{"compound": "ZrW2S5Se", "space_group": "Cm", "system": "at 6 GPa", "method": "SCAN+rVV10", "volume [Å³/atom]": 18.2}
{"compound": "Ba3FeBi2O9", "space_group": "P-3m1", "method": "PBEsol", "remark": "doubtful: two programs disagree under PBEsol", "lowest optical phonon at the zone centre (negative if imaginary) [cm⁻¹]": 32.33}
{"compound": "trigonal CsHf₂N₃", "space_group": "P-3m1, trigonal", "method": "PBEsol", "volume [Å³/atom]": 14.8}
{"compound": "HfTiSi", "space_group": "Ima2", "method": "PET-OMat-S (machine-learned potential)", "remark": "without LO-TO splitting", "highest zone-center phonon frequency [cm-1]": 379}
{"compound": "tetragonal GaLiMn₂O₄", "space_group": "I-42m, tetragonal", "method": "PBEsol+SOC", "remark": "not the ground state", "largest spin moment on one atom [μB]": 4.358, "largest orbital moment on one atom, in size [μB]": 0.001}
{"compound": "rhombohedral HfMgN₂", "space_group": "R-3m, rhombohedral", "method": "PBEsol", "volume [Å³/atom]": 11.1}
{"compound": "rhombohedral ordered Ge₀.₆Si₀.₄", "space_group": "R-3m, rhombohedral", "system": "(0001) in-plane biaxial strain of +3%", "method": "PBEsol", "remark": "without LO-TO splitting", "highest zone-center phonon frequency [cm-1]": 436}
{"compound": "CrB-type GeY", "system": "shear strain of +2.4% between the [010] and [100] directions", "method": "SevenNet-0 (machine-learned potential)", "lowest optical phonon at the zone centre (negative if imaginary) [cm⁻¹]": 72.46}
{"compound": "BaSrCdAs2", "space_group": "Cmc21", "method": "PBEsol", "mean electron effective mass [m_e]": 0.11}
{"compound": "orthorhombic AgAu₂LaPd₂", "space_group": "Imm2, orthorhombic", "method": "PET-MAD-S 1.6 (machine-learned potential)", "volume [Å³/atom]": 19.6}
{"compound": "Pb2ZrTiO6", "space_group": "Cm", "method": "HISS", "transverse speed of sound in a polycrystal [km/s]": 2.425, "elastic Debye temperature [K]": 339.3}
{"compound": "alpha-Ga₂O₃", "space_group": "R-3c, rhombohedral", "system": "(10-10) in-plane biaxial strain of +1%", "expt.": "unstrained Ga2O3 (α, corundum, R-3c): band gap 5.1 eV", "method": "HSE06", "calculated band gap [eV]": 4.40}
{"compound": "tetragonal CsO₄OsRb", "space_group": "I-4, tetragonal", "method": "r2SCAN", "remark": "without LO-TO splitting", "highest zone-center phonon frequency [cm-1]": 895}
{"compound": "trigonal S₂Se₄Zr₃", "space_group": "P-3m1, trigonal", "system": "(0001) in-plane biaxial strain of +2%", "method": "SCAN+rVV10", "calculated band gap [eV]": 0.85}
{"compound": "monoclinic ordered BaCaSi₀.₅Ge₀.₅O₄", "space_group": "Pm, monoclinic", "method": "r2SCAN", "formation energy [eV/atom]": -2.97}
{"compound": "cubic LiPbRuTa", "space_group": "F-43m, cubic", "method": "rMS-RPBEl", "volume [Å³/atom]": 16.2}